Ge diffusion along the coincidence interface of Rh(111) with O-terminated α-quartz SiO2(0001) (matched at 13:4 surface cells, rotated by 13.9°, SiO2 strained by -1.5% and -1.5%) was studied in DFT (r2SCAN) (remark: this method missed its lab check; an idealized interface), where its energy of the substitutional Ge above the most stable state of Ge there equals 0.00 eV and its energy of the pair of substitutional Ge and a vacancy on Rh sites above the most stable state of Ge there equals 0.26 eV.